Computed values

- hexagonal CdHOBr in P6_3mc: r²SCAN total (electronic + ionic) dielectric constant 8.6
- TiSn2Se6 in C2/m, -2.4% uniaxial strain along [010]: r2SCAN+D3(BJ) lattice constant a 14.02 Å, unit-cell edge length b 3.647 Å, lattice parameter c 9.085 Å, crystal density 5.632 g/cm^3, average nearest-neighbor distance 2.623 Å, shortest Se–X distance (X in the first shell) 2.575 Å
- orthorhombic Mn2Fe3 in Fmmm, at 3 GPa: GGA-PBEsol average volume per atom 10.6 A^3/atom
- Y4As3N in Pm-3m: r²SCAN (remark: doubtful: the cell and its end members may not have kept one structure) energy of mixing ΔE_mix (reference states: YN and YAs, both in space group Fm-3m) 311.0 meV per atom
- In4Ga2P3Sb3 in Pmm2: PET-MAD-S 1.6 (machine-learned potential) average volume per atom 28.0 A^3/atom
- rhombohedral PdPbF6 in R-3: GGA-PBEsol CBM effective mass 1.14 m0
- tetragonal Hf4CoSi in I422: GAM average volume per atom 18.0 A^3/atom
- Mg2Cd3S2Te3 in Imm2: r²SCAN average volume per atom 30.1 A^3/atom
- hexagonal SrMg5 in P6/mmm, lattice parameters set to SrIn5 values: r²SCAN near-Fermi-level density of states (DOS, window half-width ≈ 0.2 eV) 0.464 states/eV per atom, Drude ħω_p (rms average over x, y and z) 5.017 eV, basal-plane Drude plasma energy ħω_p 4.808 eV, unscreened plasma frequency along c 5.411 eV, direction-averaged resistivity scaling figure of merit (ρ_0λ) 14.95 10⁻¹⁶ Ω m², basal-plane ρλ 16.05 10⁻¹⁶ Ω m²
- triclinic Ag2Al2Se2TeS in P1, at 4 GPa: GGA-PBEsol calculated electronic band gap 1.38 eV
- Ag2CuPS4 in I-4: r2SCAN+D3(BJ) (remark: without LO-TO splitting) highest-frequency Γ mode without LO–TO splitting 490 cm-1
- hexagonal ZrPd2Mg in P6_3/mmc: GAM near-Fermi-level density of states (DOS, window half-width ≈ 0.2 eV) 0.729 states/eV per atom
- tetragonal Sc4HfZrCo6 in I4/mmm: HSE near-Fermi-level density of states (DOS, window half-width ≈ 0.4 eV) 0.374 states/eV per atom, near-E_F spin polarization 16.27 %, maximum site-projected spin moment 1.532 μ_B, energy of mixing ΔE_mix (reference states: Sc2ZrCo3 and Sc2HfCo3, both in space group P4/mmm) 0.180 meV per atom
- rhombohedral ZnAl4As4S in R3m: GGA-PBEsol calculated E_g^dir 1.302 eV
- In5BiS2Se2Te5 in Cm: r2SCAN+D3(BJ) directionally averaged hole effective mass (harmonic mean) 0.429 m0, energy of mixing ΔE_mix (reference states: Bi6S2Se2Te5 and In6S2Se2Te5, both in space group C2/m) -4.854 meV per atom
- rhombohedral LaAl4AgS8 in R3m: GGA-PBEsol elastic constant C13 40.20 GPa, elastic constant C33 131.1 GPa, elastic constant C44 25.25 GPa, ν_H 0.288, longitudinal sound velocity v_l (polycrystalline) 5.773 km/s, transverse elastic wave velocity in the polycrystal 3.150 km/s